PtCo₂Fe₃ in P4/mmm, No. 123, -1.5% (001) biaxial strain by GGA-PBEsol (remark: doubtful) → strain energy per atom 1.869 meV atom⁻¹
Sn₅STe₄ in I4/mmm, No. 139, uniaxial strain ∥ [001]: -1.5% by PET-OMAD-S (machine-learned potential) → strain energy per atom 2.749 meV atom⁻¹, uniaxial tensile stress (negative in compression) -2.040 GPa
TaNb2Bi3 in Cm by PET-OMat-S+D3(BJ) (machine-learned potential) → E_form 0.4 eV per atom
L12 SnPt₃ in Pm3̄m, No. 221 by GGA-PBEsol → softest optical mode frequency at q = 0 (negative if unstable) 90.80 1/cm
WSSe in R3m, No. 160 by rev-vdW-DF2 → elastic stiffness c33 47.35 GPa, elastic stiffness c44 15.70 GPa, VRH Poisson's ratio 0.217
MoTaTiSi₆ in P2, No. 3 by SevenNet-l3i5 (machine-learned potential) → average volume per atom 14 Å³/atom
HfWSi4 in P2/c by GGA-PBE → average volume per atom 15 Å³/atom
KH₂PO₃Te in Cm, No. 8 by r²SCAN → me* 0.74 m_0
Pb2ZrRuO6 in Amm2 by SevenNet-l3i5 (machine-learned potential) → E_form -1.6 eV per atom
GaAl₂In₃N₃As₃ in Cm, No. 8 by GGA-PBE → average volume per atom 20 Å³/atom
Fe₃Sb₄O₆F₆ in I4̄3m, No. 217 by r²SCAN → total magnetic moment per atom 0.6 μB per atom
WTaS₃Se, 2D sheet, uniaxial strain εyy = +2%, y in-plane and ⊥ shortest lattice vector by GGA-PBEsol → a 3.247 Å, unit-cell parameter b 5.772 Å, mean nearest-neighbour distance 2.442 Å, thickness excluding van der Waals radii 3.248 Å, distance from tungsten to the closest atom in its first coordination shell 2.413 Å, maximum first-shell W–neighbour separation r_max 2.559 Å